Calculated properties

formula; system; functional; calculated band-gap energy [eV]
SnTiSSe₃; sheet, uniaxial ε = -1% along the shortest lattice translation; HSE06; 0.00